DFT results

WC predicts that tetragonal ZrCr2CN2 (space group I4mm) (biaxial ε_∥ = -1.2%, (001) plane) has a total magnetic moment per atom of 0.76 μ_B/atom.
PBE predicts that AuFeV2O7 (space group C2) (+1% biaxial strain in the (001) plane) has a total magnetic moment per atom of 0.45 μ_B/atom.
r2SCAN gives AlMoCo6 (space group P-6m2) (remark: doubtful) a total magnetic moment per atom of 0.73 μ_B/atom.
PBEsol predicts that NiSe (space group R-3m) has a total magnetic moment per atom of 0.00 μ_B/atom.
PBE gives orthorhombic CuNiCo2 (space group Pmm2) (biaxial ε_∥ = -3.6%, (001) plane) a total magnetic moment per atom of 0.94 μ_B/atom.
LDA gives Fe6ZnGa (space group P2/m) a total magnetic moment per atom of 1.70 μ_B/atom.
r²SCAN+rVV10 gives monoclinic MnBiSe3 (space group C2/m) (cell parameters taken from BiMnS3) a total magnetic moment per atom of 0.00 μ_B/atom.
LDA+U predicts that orthorhombic FeNa2O3 (space group Cmc2_1) (biaxial ε_∥ = +1%, (001) plane) has a total magnetic moment per atom of 0.00 μ_B/atom.
LDA predicts that rhombohedral MnFeBiSrO6 (space group R3) (uniaxial ε_[0001] = -4.5%, ε_⊥ = 0) has a total magnetic moment per atom of 0.78 μ_B/atom.
PBEsol gives tetragonal AuCoMn2 (space group P4/mmm) (+1.8% shear, axes [110] and [001]) (remark: not the ground state) a total magnetic moment per atom of 2.20 μ_B/atom.
PBE+U+D3(BJ) predicts that trigonal SnCdCu2O4 (space group P-3m1) has a total magnetic moment per atom of 0.00 μ_B/atom.
PW91 gives FeNiSn2 (space group P6/mmm) a total magnetic moment per atom of 0.49 μ_B/atom.
HSE06 predicts that monoclinic Cr3Nb2Zr3N8 (space group Pm) has a total magnetic moment per atom of 0.44 μ_B/atom.
PBEsol predicts that monoclinic MnLiSeTe (space group Cm) (uniaxial strain ∥ [100]: +3%) has a total magnetic moment per atom of 0.00 μ_B/atom.
r2SCAN predicts that tetragonal vanadyl molybdate (space group P4/n) (+2.4% shear, axes [001] and [110]) has a total magnetic moment per atom of 0.14 μ_B/atom.
PBEsol gives tetragonal NbTiO4 (space group I-4m2) (uniaxial strain ∥ [001]: +3%) a total magnetic moment per atom of 0.11 μ_B/atom.
LDA gives rhombohedral AuNiMn2Sb2 (space group R3m) (under 6 GPa) a total magnetic moment per atom of 1.44 μ_B/atom.
rSCAN predicts that orthorhombic FeCo (space group Cmmm) (uniaxial strain ∥ [001]: +2.25%) has a total magnetic moment per atom of 2.30 μ_B/atom. Experiment gives unstrained FeCo (CsCl type (B2), Pm-3m) a saturation moment per atom of 2.35 μB (atomically ordered).
HSE06 gives cubic TiCoF6 (space group Fm-3m) (biaxial ε_∥ = -4.5%, (001) plane) (remark: not the ground state) a total magnetic moment per atom of 0.38 μ_B/atom.
PBEsol predicts that tetragonal Ni3Co3Ru2 (space group P-4m2) has a total magnetic moment per atom of 0.69 μ_B/atom.
r2SCAN predicts that a sheet of VS2 (remark: doubtful) has a total magnetic moment per atom of 0.24 μ_B/atom.
LAK gives tetragonal Pd2CeSi2 (space group I4/mmm) a total magnetic moment per atom of 0.16 μ_B/atom.
PBE predicts that rhombohedral IrCs2Cl3I3 (space group R3m) has a total magnetic moment per atom of 0.11 μ_B/atom.
PBE predicts that orthorhombic Mn4O5 (space group Cmcm) (remark: not the ground state) has a total magnetic moment per atom of 1.93 μ_B/atom.
r2SCAN predicts that hexagonal TlZnGd (space group P6_3/mmc) has a total magnetic moment per atom of 2.50 μ_B/atom.
PBE gives orthorhombic Al4Hg2Ni (space group Cmcm) a total magnetic moment per atom of 0.00 μ_B/atom.
PBE predicts that PdCo2Ni (space group P21/m) has a total magnetic moment per atom of 1.10 μ_B/atom.
r2SCAN gives cubic cobalt (space group Fm-3m) a total magnetic moment per atom of 1.82 μ_B/atom. Measurements on Co (Fm-3m) find a saturation moment per atom of 1.753 μB (fcc, 0 K).
LDA predicts that rhombohedral lanthanum orthoferrite (space group R-3c) (under 3 GPa) has a total magnetic moment per atom of 0.62 μ_B/atom. Experimentally, LaFeO3 (orthorhombic perovskite, Pnma) at ambient pressure has a saturation moment per atom of 0.0088 μB (single crystal, in a saturating field, weak ferromagnetic moment of canted antiferromagnet, bulk).
HSEsol gives monoclinic cobalt dichloride (space group C2/m) a total magnetic moment per atom of 0.00 μ_B/atom.
PBE+U gives Cu4SbCo3O8 (space group R-3m) a total magnetic moment per atom of 0.17 μ_B/atom.
rVV10 predicts that hexagonal ReMoS4 (space group P-6m2) has a total magnetic moment per atom of 0.10 μ_B/atom.